interstitial oxygen in an amorphous HfO2 stack between TiN(001) electrodes, interface 1, 9.0 Å from the electrode's outermost plane, within the amorphous HfO2, 8.6×10¹³ per cm²
functional: LAK
remark: one site in one model; includes a wider rearrangement of the stack; a lone defect's would differ; only one void was searched; not checked against measurements
formation energy at the electrode's Fermi level (against O2 molecules): -3.94 eV

O vacancy in amorphous Al2O3 stack with Mo(110) electrodes, in a-Al2O3, 5.4 Å from the outermost atomic plane of the electrode at interface 1, coordinated by 2 Al, 8.9×10¹³ cm⁻²
functional: HSE
remark: one site in one model; includes a wider rearrangement of the stack; not checked against measurements
formation energy at the electrode's Fermi level (against O2 molecules): 4.44 eV
scavenging energy to move this site's O into the electrode (negative if favourable) (between the electrode's inner atoms): 4.03 eV
energy to move this site's O to the nearer interface (negative if favourable): 0.28 eV

interstitial O in a stack of monoclinic ZrO2(010) between TiN(001) electrodes with 5.5 more O per nm², 2.5 Å from the electrode's outer plane at interface 1, 9.2×10¹³ per cm²
functional: HSE
remark: one site in one model; not checked against measurements
formation energy at the electrode's Fermi level (against O2 molecules): -1.94 eV

O vacancy in an a-Al2O3 stack contacted on both sides by TiN(001) electrodes, in a-Al2O3, 6.8 Å from the outermost atomic plane of the electrode at interface 2, coordinated by 3 Al, 8.6×10¹³ cm⁻²
functional: HSE
remark: one site in one model; not checked against measurements
formation energy at the electrode's Fermi level (against O2 molecules): 6.08 eV
scavenging energy to move this site's O into the electrode (negative if favourable) (on an inner site of the electrode's N, which is pushed towards the interface or into it): 6.94 eV
scavenging energy to move this site's O into the electrode (negative if favourable) (in a vacancy of N that the electrode already has): 2.06 eV
energy to move this site's O to the nearer interface (negative if favourable): 1.83 eV

one Al atom replacing W in the W(110)/a-HfO2/W(110) structure with 6.2 added O per nm², at interface 1 in the electrode's terminating plane, bound to 2 O + 6 W, defect density 8.8×10¹³ per cm²
functional: LAK
remark: one site in one model; includes a wider rearrangement of the stack; not checked against measurements
formation energy at the electrode's Fermi level (against fcc Al and bcc W): -1.18 eV

Y replacing Hf in the Ti3AlC(001)/m-HfO2(001)/Ti3AlC(001) MIM stack, 2.9 Å from the electrode surface plane at interface 1, coordinated by 6 O, 7.5×10¹³ cm⁻²
functional: LAK
remark: one site in one model; not checked against measurements
formation energy at the electrode's Fermi level (against hcp Y and hcp Hf): -1.05 eV

La on Hf's site in a stack of monoclinic HfO2(001) between TaC(001) electrodes, 8.4 Å from the electrode's outer plane at interface 1, in the monoclinic HfO2, at a site bonded to 7 O, 7.5×10¹³ per cm²
functional: LAK
remark: one site in one model; not checked against measurements
formation energy at the electrode's Fermi level (against double hcp La and hcp Hf): 0.26 eV

nitrogen interstitial in an platinum(111)/amorphous HfO2/platinum(111) stack, 0.9 Å from the outermost electrode layer at interface 1, areal density 9.9×10¹³ cm⁻²
functional: r²SCAN
remark: one site in one model; not checked against measurements
formation energy at the electrode's Fermi level (against N2 molecules): 0.42 eV

O vacancy in a stack of monoclinic HfO2(001) sandwiched between TaN(001) electrodes, 3-fold Hf-coordinated site in m-HfO2, 4.6 Å from the electrode's outermost plane at interface 2, 7.5×10¹³ cm⁻²
functional: LAK
remark: one site in one model; not checked against measurements
formation energy at the electrode's Fermi level (against O2 molecules): 7.01 eV
scavenging energy to move this site's O into the electrode (negative if favourable) (between the electrode's inner atoms): 4.88 eV
scavenging energy to move this site's O into the electrode (negative if favourable) (in a vacancy of N that the electrode already has): 4.83 eV
energy to move this site's O to the nearer interface (negative if favourable): 1.19 eV

an O vacancy in a stack of monoclinic HfO2(010) between Mo(110) electrodes, 4.5 Å from the electrode's outer plane at interface 2, in the monoclinic HfO2, at a site bonded to 3 Hf, 9.4×10¹³ per cm²
functional: LAK
remark: one site in one model; not checked against measurements
formation energy at the electrode's Fermi level (against O2 molecules): 6.25 eV
scavenging energy to move this site's O into the electrode (negative if favourable) (between the electrode's inner atoms): 5.64 eV
energy to move this site's O to the nearer interface (negative if favourable): 1.32 eV

interstitial F in a stack of orthorhombic Hf0.5Zr0.5O2 between TiN(111) electrodes with 5.6 more O per nm², 7.9 Å from the electrode's outer plane at interface 1, in the orthorhombic Hf0.5Zr0.5O2, 6.3×10¹³ per cm²
functional: HSE
remark: one site in one model; run without spin; only one void was searched; not checked against measurements
formation energy at the electrode's Fermi level (against F2 molecules): -4.05 eV

vacant O site in a stack of non-crystalline SiO2 between TaN(001) contacts with 4.0×10¹⁴ more O atoms per cm², in a-SiO2, 3.9 Å from the outermost atomic plane of the electrode at interface 2, coordinated by 2 Si, 8.0×10¹³ cm⁻²
functional: HSE
remark: one site in one model; not checked against measurements
formation energy at the electrode's Fermi level (against O2 molecules): 4.37 eV
energy to move this site's O to the nearer interface (negative if favourable): 1.06 eV

F on O's site in a stack of orthorhombic Hf0.5Zr0.5O2 between W(001) electrodes with 6.0 more O per nm², 2.4 Å from the outermost atomic plane of the electrode at interface 1, coordinated by 1 W and 2 Zr, 7.5×10¹³ cm⁻²
functional: HSE
remark: one site in one model; not checked against measurements
formation energy at the electrode's Fermi level (against F2 molecules and O2 molecules): -0.38 eV

N in place of O in the a-Ta2O5 stack between TiN(001) electrodes, 2.1 Å from the outermost atomic plane of the electrode at interface 1, coordinated by 2 Ta and 1 Ti, 8.6×10¹³ cm⁻²
functional: HSE
remark: one site in one model; not checked against measurements
formation energy at the electrode's Fermi level (against N2 molecules and O2 molecules): 2.50 eV

Si on Hf's site in a stack of amorphous HfO2 and amorphous SiO2 between TiN(001) electrodes with 1.7 more O per nm², 3.4 Å from the electrode's outer plane at interface 1 (with the amorphous HfO2), in the amorphous HfO2, at a site bonded to 1 N + 6 O, 8.6×10¹³ per cm²
functional: HSE
remark: one site in one model; a hybrid's energy for a metal is a doubtful reference; not checked against measurements
formation energy at the electrode's Fermi level (against Si and hcp Hf): 2.95 eV

substitutional Mg at the Al site in amorphous Al2O3 between two Ru(0001) electrodes, 2.4 Å from the outermost atomic plane of the electrode at interface 1, coordinated by 3 O and 2 Ru, 10.5×10¹³ cm⁻²
functional: GGA-PBEsol
remark: one site in one model; not checked against measurements
formation energy at the electrode's Fermi level (against hcp Mg and fcc Al): 0.80 eV

one Si atom replacing Ru in the Ru(0001)/a-SiO2/Ru(0001) structure with 1.1 added O per nm², at interface 1 in the electrode's terminating plane, bound to 1 O + 9 Ru, defect density 10.5×10¹³ per cm²
functional: LAK
remark: one site in one model; not checked against measurements
formation energy at the electrode's Fermi level (against Si and hcp Ru): -1.04 eV

vacant O site in a stack of non-crystalline SiO2 between TiN(001) contacts with 1.7×10¹⁴ more O atoms per cm², in a-SiO2, 3.9 Å from the outermost atomic plane of the electrode at interface 1, coordinated by 2 Si, 8.6×10¹³ cm⁻²
functional: LAK
remark: one site in one model; not checked against measurements
formation energy at the electrode's Fermi level (against O2 molecules): 5.63 eV
scavenging energy to move this site's O into the electrode (negative if favourable) (on an inner site of the electrode's N, which is pushed towards the interface or into it): 3.43 eV
scavenging energy to move this site's O into the electrode (negative if favourable) (in a vacancy of N that the electrode already has): 1.11 eV
energy to move this site's O to the nearer interface (negative if favourable): 1.64 eV

Cl_O substitution in the W(110)/amorphous Al2O3/W(110) sandwich containing 6.2 extra O per nm², 1.8 Å from the outermost atomic plane of the electrode at interface 1, coordinated by 1 Al and 3 W, 8.8×10¹³ cm⁻²
functional: GGA-PBEsol
remark: one site in one model; the defect moves or rebonds away from this site; includes a wider rearrangement of the stack; not checked against measurements
formation energy at the electrode's Fermi level (against Cl2 molecules and O2 molecules): 3.17 eV

interstitial oxygen in a stack of amorphous Al2O3 sandwiched between TaN(001) electrodes with 4.8 more O atoms per nm², 2.0 Å from the outermost electrode layer at interface 2, areal density 8.0×10¹³ cm⁻²
functional: HSE
remark: one site in one model; the defect moves or rebonds away from this site; includes a wider rearrangement of the stack; not checked against measurements
formation energy at the electrode's Fermi level (against O2 molecules): -2.81 eV